DFT results

Crystal	System	Theory	Remark	Result
conversion of Sc(OH)2(NHScF2(H2O))(H2O) into Sc(OH)2(NH2)(H2O) and ScF3(H2O) by reaction with HF in water	un-ionized molecules at 1 M in pure water, without explicit solvation	PBE0-D3(BJ)/SMD//B3LYP-D4	checked against only a few measurements; the continuum hydrates HF too weakly	ΔG at 25 °C -105.8 kJ mol⁻¹
amorphous 3:2:1 indium-gallium-zinc oxide	O atom (bonded to 2 In and 1 Ga at 1.81 to 2.17 Å), defect-free quenched configuration #7	HSE06 on r2SCAN geometries	such values missed their lab check; a learned potential made the glass	NQCC C_Q for ¹⁷O 5.87 MHz